DFT results

A (110) film of LaSb (about 15 Å thick, with Y for the outermost La) was studied in DFT (PBEsol), where its average nearest-neighbor distance ⟨d$_{NN}$⟩ equals 3.286 Å, its thickness d from the bottommost to the topmost atom equals 11.76 Å and its substituent–host NN distance in the slab equals 3.141 Å.
A 2D sheet of Mo$_3$W$_2$S$_2$Se$_8$ in Cm (2 layers) was studied in r2SCAN+D3(BJ), where its conduction-band effective mass equals 0.50 m_e.
Hf$_4$SSe$_6$Te in P3m1 was studied in optB88-vdW, where its electronic density of states near the Fermi level (within about 0.4 eV) equals 0.202 states/eV per atom.
Within DFT (PBEsol), Au$_8$Cs$_2$Rb$_2$AsP$_3$ in C222 is found to have an E$_{onset}$ (α = 10 μm⁻¹) of 1.268 eV, a power reflection coefficient at 589 nm of 41.02 %, an optical extinction coefficient at a wavelength of 589 nm of 2.103, a refractive index at 193 nm of 1.515 and an optical extinction coefficient at a wavelength of 193 nm of 1.169.
Within SOGGA11, Nb$_3$Sr$_4$SbO$_{14}$ in Cm (remark: doubtful) is found to have a harmonic average of the effective mass of holes over crystal directions of 2.048 m_e.
the HgCd$_2$SeTe$_2$ (010) surface in Cmc2$_1$ (7.8 Å film) was studied in DFT (PBEsol), where its conduction band minimum below the vacuum level equals 4.2 eV.
the VAlO$_4$ (110) surface in Cmcm (9.1 Å film) was studied in HSE06 hybrid DFT, where its ionization potential (IP) equals 8.9 eV.
the Heusler Pd$_2$MgSb (110) surface (6.8 Å film) was studied in HSE03+SOC (remark: doubtful: it includes the strain energy of another functional's geometry), where its E$_{surf}$ equals 0.8 J/m2.
Within r2SCAN meta-GGA, the HfGeO$_4$ (100) surface in P$\bar{4}$2$_1$m (9.2 Å film) is found to have an E$_{surf}$ of 1.2 J/m2.
A Be-for-Ni substitution (BeNi) (site 1 of 2) in alpha-MoNiO$_4$ (1 in 4) was studied in OFR2, where its total spin magnetic moment of the cell equals 5.999 μ_B and its largest local magnetic moment (spin contribution) equals 1.574 μ_B.
Within HSE06 hybrid DFT, SbTe in P$\bar{3}$m1 is found to have a computed HOMO-LUMO energy gap ΔE$_{HL}$ of 0.052 eV.
the SnFe$_5$ (010) surface in C2/m (8.2 Å film) was studied in DFT (PBEsol), where its WF equals 4.7 eV.
Within PET-OMat-S (machine-learned potential), an Au-for-Pt substitution (AuPt) in ZnPtRhHf in I$\bar{4}$m2 (1 in 8) is found to have an energy of substitution of 1.2 eV.
Sc$_3$Ca$_2$Se$_6$ in C2/m was studied in r2SCAN+D3(BJ)-ATM, where its atomic volume equals 24 Å^3/atom.
Within r2SCAN meta-GGA, Ga$_3$PdSc$_4$ in P4/mmm is found to have an electronic density of states near the Fermi level (within about 0.2 eV) of 0.389 states/eV per atom.
Within r2SCAN meta-GGA, Be$_2$MgHg$_2$Se$_3$Te$_2$ in Cm is found to have an enthalpy of formation of -0.5 eV/atom.
the ZnHg$_3$S$_4$ (010) surface in Cm (10.1 Å film) was studied in r2SCAN meta-GGA, where its conduction band minimum below the vacuum level equals 4.7 eV.
Within SevenNet-l3i5 (machine-learned potential), GaAlSc$_6$Y$_2$N$_{10}$ in C2 is found to have an enthalpy of formation of -1.6 eV/atom.
Pb substituting for Ag in AgBi2O3F in P21/m (1 in 4) was studied in HSE06 hybrid DFT (remark: doubtful: it includes the strain energy of another functional's geometry), where its energy of substitution equals 0.5 eV.
A Ge-for-Si substitution (GeSi) in PdSc$_6$Si$_2$ in P31m (1 in 6) was studied in HSE06 hybrid DFT (remark: doubtful: the cells may differ in a second way, such as a distortion that only some of them made, so their differences needn't come from the stated change), where its energy of substitution equals -0.4 eV.
In the lab, V2O5 (Pmmn) shows a band gap of 2.3 eV. ζ-V$_2$O$_5$ was studied in DD-RSH-CAM, where its computed largest energy gap near the Fermi level equals 4.090 eV and its computed HOMO-LUMO energy gap ΔE$_{HL}$ equals 4.090 eV.
Within r2SCAN meta-GGA, a Cd-for-Ga substitution (CdGa) in GaNaGeO$_4$ in I$\bar{4}$ (1 in 5) is found to have a total spin magnetic moment of the cell of 1 μ_B and a largest local magnetic moment (spin contribution) of 0.195 μ_B.
Within DD-r2SCANH, a Cd-for-Bi substitution (CdBi) in Bi$_2$MnS$_4$ in I4$_1$/amd (1 in 8) is found to have a computed largest energy gap near the Fermi level of 1.904 eV and a computed HOMO-LUMO energy gap ΔE$_{HL}$ of 0.000 eV.
Within r2SCAN+D3(BJ), a neutral Ag-on-In antisite defect (AgIn) (site 2 of 2) in In$_3$AgTi$_{12}$ in P4/mmm (32-atom cell) is found to have an electronic density of states near the Fermi level (within about 0.4 eV) of 1.250 states/eV per atom.